DFT results

VTi3Si4 in Pm, No. 6, fixed HfTi3Si4 cell by PBE → mean density of states in a window of roughly ±0.2 eV centred on E_F 0.595 states/eV per atom
MnP-type NiSi in Pnma by r2SCAN → mean density of states in a window of roughly ±0.2 eV centred on E_F 0.274 states/eV per atom